Computed values

According to r2SCAN+rVV10, a surface Al atom (bonded to 2 F and 2 O, and to O of the adsorbate; 1.2 Å below the adsorbate-free surface's top heavy atom) beside adsorbed atomic O on a-Al2O3 with F coverage of 7.2 nm⁻² (areal coverage of 0.90 per square nanometer) (remark: one small patch, and a learned potential made the glass; the surface is metastable, as it has a lower form; a bond of the surface opens) has a smallest bond length d(Al–F) of 1.65 Å, a longest Al-F bond distance of 2.05 Å, a smallest bond length d(Al–O) of 1.77 Å, a longest Al-O bond distance of 1.91 Å and an interatomic distance of the Al-O bond (substrate to adsorbate) of 1.83 Å.